DFT results

Co_Al at the Σ7 (321)[-111] STGB in CsCl-type NiAl, with 1.09 solute atoms per square nanometre
functional: LDA + Landauer transport
remark: the same calculation in r2SCAN missed its lab check on pure metals' clean boundaries; what a magnetic solute adds depends strongly on the functional; may not be converged
specific resistance added to the clean boundary's: 0.055 fΩ m²
specific resistance: 0.749 fΩ m²
mean electron reflection probability: 44.0 %
Landauer conductance per area: 0.5876 ×10¹⁵ S/m²